Simulation summary

Ba3Al2In4 [C2/m], at 1.5 GPa / HSE06 / computed band gap: 0.00 eV
BaMnNiP2 [I-4m2] / HSE06 / computed band gap: 0.00 eV
orthorhombic MgCd3S3Se [Pmmm, No. 47], ε_biax = +1.5% in the (100) plane / r2SCAN / computed band gap: 0.27 eV
cubic intermetallic VAu3 [Pm-3m, No. 221], moments at tetrahedral angles / WC / computed band gap: 0.00 eV